Task: estimate the GGA-PBEsol result for tetragonal Cs2TeI4 in #139.
Answer: C13 4.83 GPa, C33 12.02 GPa, C44 4.97 GPa, Poisson's ratio (Voigt–Reuss–Hill average) 0.246, speed of sound (longitudinal, polycrystalline) 1.815 km s⁻¹ and aggregate shear-wave velocity V_S 1.053 km s⁻¹

Task: estimate the GGA-PBEsol result for Zn2SnSiN4 in I-4.
Answer: C13 143.8 GPa, C33 248.6 GPa, C44 124.9 GPa, Poisson's ratio (Voigt–Reuss–Hill average) 0.287, speed of sound (longitudinal, polycrystalline) 7.030 km s⁻¹ and aggregate shear-wave velocity V_S 3.844 km s⁻¹

Task: estimate the rVV10 result for rhombohedral CaZnAsI in #166.
Answer: C13 13.90 GPa, C33 43.60 GPa, C44 8.95 GPa and Poisson's ratio (Voigt–Reuss–Hill average) 0.278

Q: What does GGA-PBEsol give for rhombohedral Sr4GeSn in #166?
A: The C13 is 19.06 GPa, the C33 is 46.16 GPa, the C44 is 20.35 GPa, the Poisson's ratio (Voigt–Reuss–Hill average) is 0.253, the speed of sound (longitudinal, polycrystalline) is 3.593 km s⁻¹ and the aggregate shear-wave velocity V_S is 2.065 km s⁻¹.

Q: What does GGA-PBEsol give for trigonal MgZn2F6 in #162?
A: The C13 is 76.47 GPa, the C33 is 116.1 GPa, the C44 is 53.77 GPa, the Poisson's ratio (Voigt–Reuss–Hill average) is 0.317, the speed of sound (longitudinal, polycrystalline) is 5.891 km s⁻¹ and the aggregate shear-wave velocity V_S is 3.048 km s⁻¹.

Q: What does GGA-PBEsol give for trigonal Ca2PbTe3 in #164?
A: The C13 is 31.61 GPa, the C33 is 64.94 GPa, the C44 is 35.67 GPa, the Poisson's ratio (Voigt–Reuss–Hill average) is 0.256, the speed of sound (longitudinal, polycrystalline) is 3.584 km s⁻¹ and the aggregate shear-wave velocity V_S is 2.051 km s⁻¹.

Q: What does GGA-PBEsol give for tetragonal CdMg2SeTe2 in #119?
A: The C13 is 35.90 GPa, the C33 is 46.21 GPa, the C44 is 18.92 GPa, the Poisson's ratio (Voigt–Reuss–Hill average) is 0.354, the speed of sound (longitudinal, polycrystalline) is 3.656 km s⁻¹ and the aggregate shear-wave velocity V_S is 1.738 km s⁻¹.

Q: What does HSE06 hybrid DFT give for tetragonal W2IrRu in #123?
A: The C13 is 259.3 GPa, the C33 is 567.5 GPa, the C44 is 208.2 GPa, the Poisson's ratio (Voigt–Reuss–Hill average) is 0.288, the speed of sound (longitudinal, polycrystalline) is 5.623 km s⁻¹ and the aggregate shear-wave velocity V_S is 3.066 km s⁻¹.